Calculated properties

Crystal & Case & Functional & Remark & Result \\
\hline
initially clean Cu(100) after adsorption of 7.9 H atoms per nm² & reaction H(g) → H(surface), 1.01 nm² slab cell & rev-vdW-DF2//r2SCAN+rVV10 & r2SCAN+rVV10 missed its lab check; a rebuilt layer, which a real surface needn't reach & average reaction energy from zero to this coverage -2.57 eV \\
originally adsorbate-free Si(100) with buckled dimer rows in p(2×2) order, with 1.7 Cl nm⁻² added by adsorption & reaction Cl(g) → Cl(surface), 1.18 nm² slab cell & HSE06//r2SCAN+rVV10 & r2SCAN+rVV10 missed its lab check on metals & average reaction energy from zero to this coverage -3.98 eV \\
initially bare monoclinic HfO2 (-111) surface after exchanging 5.3 O nm⁻² for 2 Cl apiece & reaction O(surface) + 2 HCl(g) → 2 Cl(surface) + H2O(g), 1.31 nm² slab cell & RPBE//r2SCAN+rVV10 & not checked against measurements; a rebuilt layer, which a real surface needn't reach & average reaction energy from zero to this coverage -0.41 eV; average reaction energy from 3.1 per nm² to this coverage 0.07 eV \\
OH-terminated a-SiO2 (rearranged) after substitution of Cl for 2.8 OH per nm² & reaction OH(surface) + HCl(g) → Cl(surface) + H2O(g), 1.45 nm² slab cell & RPBE//r2SCAN+rVV10 & not checked against measurements; a rebuilt layer, which a real surface needn't reach; one patch of a glass that a learned potential made & average reaction energy from zero to this coverage 0.16 eV; average reaction energy from 1.4 per nm² to this coverage 0.20 eV \\
initially clean Al(110) after adsorption of 2.2 I atoms per nm² & reaction I(g) → I(surface), 0.90 nm² slab cell & r2SCAN+rVV10 & this method missed its lab check & average reaction energy from zero to this coverage -2.81 eV \\
Si0.5Ge0.5(100)-(2×1):H surface (one H on each dimer atom) with 1.6 O per nm² then adsorbed & reaction O(g) → O(surface), 1.23 nm² slab cell & RPBE//r2SCAN+rVV10 & r2SCAN+rVV10 missed its lab check on metals; a rebuilt layer, which a real surface needn't reach; one random arrangement of the alloy & average reaction energy from zero to this coverage -5.92 eV \\
Cl-substituted a-Al2O3 (initially bare, 7.2 O nm⁻² replaced, 2 Cl for each) & reaction O(surface) + 2 HCl(g) → 2 Cl(surface) + H2O(g), 1.11 nm² slab cell & HSE06//r2SCAN+rVV10 & not checked against measurements; a rebuilt layer, which a real surface needn't reach; one patch of a glass that a learned potential made & average reaction energy from zero to this coverage -0.48 eV; average reaction energy from 5.4 per nm² to this coverage -0.14 eV \\